Computed values

r²SCAN+rVV10 predicts that initially bare Si0.5Ge0.5(100), with buckled dimers (p(2×2)), after adsorbing 6.5 HCl per nm² (1.23 nm² cell) (remark: a rebuilt layer, which a real surface needn't reach; from a provisional projection; one random arrangement of the alloy) has a mean ICOHP of the intact back bonds to Ge, Si before the modification (surface Si bonded to 1 H of the added atoms) of -5.41 eV and a mean ICOHP of the intact back bonds to Ge, Si after the modification (surface Si bonded to 1 H of the added atoms) of -5.50 eV.